DFT results

Pd3Au2Cu3 in Pmmm, manganese-for-palladium substitution (site 2 of 3), 1-in-12 replacement by r2SCAN -> lattice constant a 3.734 Å, lattice constant b 3.949 Å, lattice constant c 7.788 Å, mean distance from the doped site to its 12 nearest neighbours 2.717 Å, change in volume per atom -0.030 %